{"compound": "tetragonal Cu₃GeTe₄", "space_group": "I4̄2m", "method": "r2SCAN+rVV10", "formation energy [eV per atom]": -0.12}
{"compound": "rhombohedral Sc₅AsSe₄", "space_group": "R3̄m", "method": "r²SCAN", "formation energy [eV per atom]": -1.79}
{"compound": "triclinic Mo₇CoBa₂₄O₄₈", "space_group": "P1̄", "method": "r²SCAN", "formation energy [eV per atom]": -2.73}
{"compound": "triclinic Ca₃Ni₄CrS₈O₃₂", "space_group": "P1̄", "method": "r2SCAN+U", "formation energy [eV per atom]": -1.89}
{"compound": "trigonal Ni₃CrSb₄", "space_group": "P3̄m1", "method": "r²SCAN", "formation energy [eV per atom]": -0.21}
{"compound": "orthorhombic Er₅P₄Se", "space_group": "Immm", "method": "r²SCAN", "formation energy [eV per atom]": -1.96}
{"compound": "orthorhombic TcTi₇Al₁₆O₄₀", "space_group": "Fmm2", "method": "r²SCAN", "formation energy [eV per atom]": -3.20}
{"compound": "Rb(O2)3", "space_group": "C2/c", "method": "r²SCAN", "formation energy [eV per atom]": -0.43}
{"compound": "orthorhombic Y₃Ge₄", "space_group": "Cmcm", "method": "r²SCAN", "formation energy [eV per atom]": -0.87}
{"compound": "rhombohedral SnIn₂Te", "space_group": "R3m", "method": "r2SCAN+rVV10", "formation energy [eV per atom]": -0.16}
{"compound": "orthorhombic Al₅Ti₃", "space_group": "Cmmm", "method": "r²SCAN", "formation energy [eV per atom]": -0.43}
{"compound": "trigonal AlNiCo₂Fe₂", "space_group": "P3̄m1", "method": "r²SCAN", "formation energy [eV per atom]": -0.30}
{"compound": "In7Ga24BN32", "space_group": "P-43m", "method": "r2SCANh", "formation energy [eV per atom]": -0.48}
{"compound": "La3CoO7", "space_group": "Cmcm", "method": "r2SCANh", "formation energy [eV per atom]": -2.78}
{"compound": "1T-HfS2", "space_group": "P-3m1", "method": "r2SCAN+rVV10", "formation energy [eV per atom]": -1.82}
{"compound": "cubic Sn₃₂LiTe₃₂", "space_group": "P4̄3m", "system": "no spin", "method": "r2SCAN+rVV10", "formation energy [eV per atom]": -0.28}